{"compound": "gamma′-gallium(II) selenide", "experimental value": "GaSe (layered): band gap 2.05 eV (300 K, direct); GaSe (ε, P-6m2): smallest direct gap 2.03 eV (single crystal, 300 K, from excitonic lineshape fit to absorption edge, E perpendicular to c, optical absorption)", "method": "HSE", "calculated direct gap E_g^dir [eV]": 1.70, "calculated band gap in the presence of spin-orbit coupling [eV]": 1.68}
{"compound": "ZnInAlTeSe3", "space_group": "P1, #1", "method": "HSE", "calculated direct gap E_g^dir [eV]": 2.15, "calculated band gap in the presence of spin-orbit coupling [eV]": 2.05, "calculated smallest direct gap including spin–orbit coupling (SOC) [eV]": 2.05}
{"compound": "barium titanium oxide (BaTiO3)", "space_group": "P2_1/m, #11", "experimental value": "BaTiO3 (P4mm): smallest direct gap 3.05 eV (298 K, optical absorption); BaTiO3 (tetragonal, P4mm): band gap 3.2 eV (approximate)", "method": "HSE", "calculated direct gap E_g^dir [eV]": 5.41, "calculated band gap in the presence of spin-orbit coupling [eV]": 5.27}
{"compound": "C9H14F5PSe", "space_group": "P-1, #2", "method": "r²SCAN+rVV10", "calculated direct gap E_g^dir [eV]": 3.12}
{"compound": "Tl3Re2NBr10", "space_group": "I4/mmm, #139", "method": "HSE", "calculated direct gap E_g^dir [eV]": 1.83}
{"compound": "C12H8Cl2CuN4", "space_group": "P21/c", "method": "HSE", "calculated direct gap E_g^dir [eV]": 3.41}
{"compound": "Ba2Si2O5(OH)2·H2O", "space_group": "Fdd2", "method": "HSE", "calculated direct gap E_g^dir [eV]": 6.59, "calculated band gap in the presence of spin-orbit coupling [eV]": 6.59}
{"compound": "Cs2Ce2HfSe6", "space_group": "C2/m, #12", "method": "HSE", "calculated direct gap E_g^dir [eV]": 2.86}
{"compound": "Fr2NbOCl5", "space_group": "I4mm, #107", "method": "r²SCAN+rVV10", "calculated direct gap E_g^dir [eV]": 2.50, "calculated band gap in the presence of spin-orbit coupling [eV]": 2.35, "calculated smallest direct gap including spin–orbit coupling (SOC) [eV]": 2.44}
{"compound": "Na3SrNp2S6", "space_group": "C2/m, #12", "method": "HSE", "calculated direct gap E_g^dir [eV]": 0.12}
{"compound": "Ba3In2WO9", "space_group": "P-3m1, #164", "method": "HSE", "calculated direct gap E_g^dir [eV]": 3.89, "calculated band gap in the presence of spin-orbit coupling [eV]": 3.77, "calculated smallest direct gap including spin–orbit coupling (SOC) [eV]": 3.77}
{"compound": "K4Pd(PO4)2", "space_group": "C2/m, #12", "method": "HSE", "calculated direct gap E_g^dir [eV]": 4.08, "calculated band gap in the presence of spin-orbit coupling [eV]": 4.03}